| formula | space group | case | theory | remark | result |
|---|---|---|---|---|---|
| silicon | Fd3̄m | under uniaxial compression along [111], all other stress components relaxed | r²SCAN | - | true compressive stress at 0.8% compression 1.55 GPa; true compressive stress at 2% compression 3.93 GPa; true compressive stress at 4% compression 7.97 GPa; true compressive stress at 6% compression 12.1 GPa; true compressive stress at 8% compression 16.0 GPa; true compressive stress at 10% compression 19.6 GPa |
| aluminum | Fm3̄m | under uniaxial compression along [110], all other stress components relaxed | r²SCAN | - | true compressive stress at 12% compression 29.9 GPa |
| LiNbO3 | R3c | LiNbO3-type structure, in compression along [0001], other stresses relaxed | GGA-PBEsol | - | true compressive stress at 12% compression 24.0 GPa; true compressive stress at 14% compression 28.1 GPa; true compressive stress at 16% compression 32.1 GPa |
| tungsten | Im3̄m | under uniaxial compression along [110], all other stress components relaxed | GGA-PBEsol | - | true compressive stress at 11.2% compression 38.6 GPa; true compressive stress at 12% compression 38.5 GPa; true compressive stress at 12.5% compression 37.4 GPa; true compressive stress at 13% compression 35.4 GPa; true compressive stress at 14% compression 27.5 GPa |
| titanium nitride | Fm3̄m | under uniaxial compression along [110], all other stress components relaxed | r²SCAN | - | true compressive stress at 0.8% compression 3.94 GPa; true compressive stress at 2% compression 10.1 GPa; true compressive stress at 4% compression 20.8 GPa; true compressive stress at 6% compression 32.0 GPa; true compressive stress at 8% compression 44.6 GPa; true compressive stress at 10% compression 59.0 GPa |
| nickel monosilicide | Pnma | MnP structure, setting with c > a > b, under uniaxial compressive stress along [001] | RPBE | the structure may change to another form before the highest stress; not well converged with the k-mesh, so an early peak may not be real | true compressive stress at 22% compression 16.5 GPa; true compressive stress at 22.5% compression 16.7 GPa; true compressive stress at 23% compression 17.7 GPa; true compressive stress at 24% compression 21.0 GPa; true compressive stress at 26% compression 26.6 GPa |
| tantalum nitride | P6̄m2 | structure type WC, compressive load ∥ [21̄1̄0], other σij = 0 | GGA-PBEsol | - | true compressive stress at 12% compression 109.8 GPa; true compressive stress at 14% compression 136.5 GPa; true compressive stress at 16% compression 166.3 GPa; true compressive stress at 18% compression 199.1 GPa; true compressive stress at 20% compression 236.2 GPa |
| GaAs | F-43m | in compression along [110], other stresses relaxed | RPBE | past the first instability in r2SCAN | true compressive stress at 16% compression 20.5 GPa; true compressive stress at 17% compression 20.2 GPa; true compressive stress at 18% compression 18.2 GPa |
| tantalum | Im3̄m | under uniaxial compression along [100], all other stress components relaxed | GGA-PBEsol | - | true compressive stress at 12% compression 18.1 GPa; true compressive stress at 14% compression 24.4 GPa; true compressive stress at 16% compression 30.7 GPa; true compressive stress at 16.8% compression 32.2 GPa; true compressive stress at 17.5% compression 32.5 GPa; true compressive stress at 18% compression 31.9 GPa |
| nickel monoaluminide | Pm3̄m | under uniaxial compression along [111], all other stress components relaxed | RPBE | past the first instability in r2SCAN | true compressive stress at 12% compression 58.3 GPa; true compressive stress at 14% compression 75.1 GPa; true compressive stress at 16% compression 94.3 GPa; true compressive stress at 18% compression 116.7 GPa; true compressive stress at 20% compression 142.6 GPa; true compressive stress at 22% compression 172.7 GPa |
| WSi2 | I4/mmm | C11b structure, in compression along [110], other stresses relaxed | GGA-PBEsol | - | true compressive stress at 12% compression 74.0 GPa; true compressive stress at 14% compression 86.1 GPa |
| molybdenum disilicide | I4/mmm | C11b structure, uniaxial compression along [110], all other stress components relaxed | RPBE | - | true compressive stress at 12% compression 64.5 GPa; true compressive stress at 14% compression 75.1 GPa |